Formula & Symmetry & Case & Method & Height relative to the unrelaxed terrace [Å] & Minimum Zn-Cu distance [Å] \\
\hline
Cu & Fm-3m & solute Zn on the (100) surface, unreconstructed, with the step along [011], on the vicinal (9 -1 1) surface with terraces 11.4 Å wide, one Zn per 7.6 Å of step, with Zn in place of a top-layer Cu atom in the terrace's middle & DFT-PBEsol & 0.06 & 2.52 \\